DFT results

With r²SCAN+rVV10, we obtain for a reconstructed fluorinated rutile TiO2(110) surface bearing both bridging and terminal F, with 7.0 HF adsorbed per nm² (1.15 nm² cell) (remark: a rebuilt layer, which a real surface needn't reach; from a provisional projection; sensitive to the slab's thickness) an avg. ICOHP (O–Ti back bonds, intact), before modification, surface O binding 1 added H of -5.10 eV and a post-modification mean ICOHP of surviving back bonds to Ti at surface O bonded to 1 added H of -3.62 eV.